Simulation summary

- MgTe (F-43m): MS2 computed band gap 3.15 eV; vs experimental value: band gap 3.4 eV (zincblende, direct, low temperature)
- Tl2GeI4 (I4/mmm): GW (G0W0@HSE06) computed band gap 1.24 eV
- Sc4CP2 (I4/mmm): WC energy of formation -1.07 eV/atom
- Cd4HgSe3Te2 (Cm, #8): Stillinger-Weber (force field) lowest optical phonon at the zone centre (negative if imaginary) 30.58 cm⁻¹
- HgPb2SeTe2 (I4/mmm, #139): LDA density of states within about 0.2 eV of the Fermi level 0.226 states/eV per atom
- zincblende SeZn, +3.6% [110]/[001] shear strain: r2SCAN computed smallest direct gap 1.754 eV; vs experimental value: unstrained SeZn (zincblende, F-43m): band gap 2.82 eV (0 K)
- barium tin hafnium oxide (BaSnHf2O6) (Fm-3m, #225): LDA energy of formation -3.31 eV/atom
- NpNi2Si2 (I4/mmm): PBEsol density of states within about 0.4 eV of the Fermi level 1.672 states/eV per atom, largest spin moment on one atom 3.220 μB